Calculated properties

When Lu-doped polar orthorhombic ZrO₂ (Pca2₁) with Lu on 12.5% of cation sites and charge-compensating vacancies on 3.12% of O sites (stress-free, one Zr₂₈Lu₄O₆₂ SQS, monodomain, 1 = long axis, 3 = polarization direction with fluorite as the nonpolar reference) is calculated with PBEsol (remark: not checked against measurements), the elastic stiffness coefficient c44 (Voigt notation) is 53 GPa, the elastic stiffness coefficient c55 (Voigt notation) is 59 GPa and the elastic stiffness coefficient c66 (Voigt notation) is 92 GPa.
We ran rev-vdW-DF2 on CFCOH_ads on rhodium (211) and found that its shortest C–Rh bond length between adsorbate and surface is 2.04 Å, its O–H bond distance in the adsorbate is 0.98 Å, its O–C bond distance in the adsorbate is 1.36 Å, its d(C–C) in the adsorbate is 1.46 Å and its C–F bond distance in the adsorbate is 1.37 Å.
When the reaction Al(CH3CH(CH2)CH3)(CH2CHCH2)* → Al(CH3CH(CH2)CH3)* + CH2CHCH2* on Al/Ir-terminated IrAl(110) is calculated with harmonic transition-state theory on r²SCAN+rVV10//rev-vdW-DF2 (remark: the same calculation in rev-vdW-DF2 missed its lab check on barriers), the log10(k1/s⁻¹), forward step, T = 200 °C is 10.0, the log10(k1/s⁻¹), forward step, T = 300 °C is 10.5, the log10(k1/s⁻¹), forward step, T = 400 °C is 10.9 and the lg(k_rev/s⁻¹) at 300 °C, site-normalised, unit coverages is 5.6.
When a free-standing 0.23 nm thick (110) film of WSi2 [I4/mmm] (1 atomic layer, 300 K, current along [1-1-1]) is calculated with r2SCAN (remark: not checked against measurements; magnetic here, unlike the bulk, perhaps spuriously), the ballistic conductance per unit width at E − EF = -0.2 eV is 4.41 G₀/nm, the ballistic conductance per unit width at E − EF = -0.1 eV is 4.74 G₀/nm, the ballistic conductance per unit width at E − EF = +0.1 eV is 4.97 G₀/nm and the ballistic conductance per unit width at E − EF = +0.2 eV is 4.63 G₀/nm.
We ran r²SCAN+rVV10 on pseudomorphic Cu/c-TaN(100) with a clean substrate surface (remark: this method missed its lab check on wetting; depends on the slab's thickness, as the crystal is unstable; includes a change of the substrate itself; a soft, vacancy-free slab, unlike the real crystal; the slab's layers can slide, which moves energies by 0.2 eV) and found that its differential formation energy per atom of monolayer 1, unstrained bulk metal reference (wetting if negative) is 0.81 eV, its surface energy change Δγ at 1 ML, with the film metal referenced to its bulk is 1.34 J m-2 and its Eb per atom at 1 ML vs. free atoms (positive = bound) is 3.33 eV.
When O-site F in amorphous In-Zn mixed oxide ([In]:[Zn] = 1:1) (fourfold oxygen site, bonds of 1.93, 1.95 and 2.18 Å to Zn and 2.05 Å to In before defect formation) is calculated with DD-PBE0 (remark: a learned potential made the glass; not checked against measurements; one site in one model; includes a lasting rearrangement of the glass), the (+/-) level's depth below the conduction band minimum is -2.12 eV.
When a niobium-for-tin substitution in romarchite (tin(II) oxide) (optimal growth conditions for doping, Nb at -3.07 eV and Sn at 0 eV on a chemical-potential scale where the pure elements are 0) is calculated with r²SCAN+rVV10 with HSE06 band edges + a hydrogenic model with r²SCAN's band mass (remark: an unsure finite-size correction; not checked against measurements), the ΔEf(q = 0) with the Fermi energy at the VBM is 3.22 eV.
When a substitutional lithium dopant in C (carbon) [No. 227] (most stable geometry for each charge state) is calculated with HSE06 (remark: the spin is unsure), the ε(0/-1) − E_VBM at ΔV/V = -1.5% (hydrostatic) is 2.348 eV, the ε(0/-1) − E_VBM at ΔV/V = +1.5% (hydrostatic) is 2.366 eV, the (0/-1) transition level above the valence band maximum under -2% biaxial (001) in-plane strain, for the lowest-energy orientation is 2.053 eV, the (0/-1) transition level above the valence band maximum under +2% biaxial (001) in-plane strain, for the lowest-energy orientation is 2.055 eV, the defect level E(0/-1) − Ev in the most stable orientation, uniaxially stressed along [110] to -1% strain is 2.281 eV and the defect level E(0/-1) − Ev in the most stable orientation, uniaxially stressed along [110] to +1% strain is 2.244 eV.
When the band of the scissor of NH2 bonded to two Ru (one mode per cell) at the reacting site after the step NH3 → NH2* + H* (NH3 dissociates at a bond to H) on clean Ru(0001) (lateral cell size 1.0 nm²) is calculated with r²SCAN+rVV10 (remark: not checked against measurements; the product may have lower forms), the IR intensity per cell from the dynamic dipole normal to the surface is 30 km/mol.
We ran PBEsol on Hf₃Si₂ [No. 127] (r2SCAN-relaxed structure) and found that its G/A (ballistic) across (001) is 0.620 ×10¹⁵ S/m², its G/A (ballistic) across (100) is 0.502 ×10¹⁵ S/m², its G/A (ballistic) across (110) is 0.489 ×10¹⁵ S/m², its G/A (ballistic) across (101) is 0.599 ×10¹⁵ S/m² and its G/A (ballistic) across (111) is 0.584 ×10¹⁵ S/m².
When an O atom (bonded to 2 Ga and 1 Zn; 3.20 Å from the defect) at an O vacancy (charge 0; the missing O was bonded to 1 Ga and 2 Zn; nearest metals Ga at 1.4 Å, Zn at 1.8 Å, Zn at 1.9 Å, Ga at 2.9 Å and Ga at 3.0 Å) in amorphous InGaZnO4 (cooled at 3 K/ps) is calculated with LAK on r²SCAN geometries (remark: such values missed their lab check; a learned potential made the glass; the sign means little, as η is near 1), the ¹⁷O quadrupole coupling constant (C_Q) is 4.77 MHz.
We ran binary-encounter-Bethe (BEB) theory on Hartree-Fock orbitals with an ωB97M-V threshold on gaseous SiH2F(NsBu2) (name: (di-sec-butylamino)fluorosilane) (remark: not checked against measurements) and found that its electron-impact ionisation rate coefficient for Maxwellian electrons at kT = 2 eV is 4.5e-16 m³/s, its electron-impact ionisation rate coefficient for Maxwellian electrons at kT = 3 eV is 3.8e-15 m³/s, its electron-impact ionisation rate coefficient for Maxwellian electrons at kT = 5 eV is 2.8e-14 m³/s and its electron-impact ionisation rate coefficient for Maxwellian electrons at kT = 10 eV is 1.6e-13 m³/s.